Calculated properties

When Mo2Pt4NiSi5 in No. 6 is calculated with r2SCAN, the average distance between Mo and its 7 nearest neighbours is 2.544 angstrom.